Calculated properties

According to DFT-LDA, tetragonal Cu<sub>4</sub>Zn<sub>3</sub>Al in I4/mmm, tetragonal has an E<sub>f</sub> of -0.1 eV atom⁻¹.
At the RPA@r2SCAN level, rhombohedral CsIrSe<sub>2</sub> in R-3m, rhombohedral shows an E<sub>f</sub> of -0.7 eV atom⁻¹.
According to HSE, cubic HfRuIrAl in F-43m, cubic (+2% uniaxial strain along [111]) has a computed direct gap E<sub>g</sub>,dir of 0.546 eV, a strain-induced change in total energy of 6.184 meV per atom and a tension-positive uniaxial stress of 6.691 GPa.
At the r²SCAN level, orthorhombic Zn<sub>3</sub>Se<sub>2</sub>Te in Imm2, orthorhombic shows an average volume per atom of 25 Å³/atom.